Simulation summary

compound; system; functional; remark; charge state stable throughout the band gap of GaAs [e]
oxygen vacancy (V_O) close to the interface of arsenic-terminated GaAs(001) with Al2O3; in amorphous Al2O3, 1.8 Å from interface 1, where the upper (001) face of GaAs, terminated by As, meets Al2O3; HISS; "one site in one model; shallow levels aren't counted"; 0.00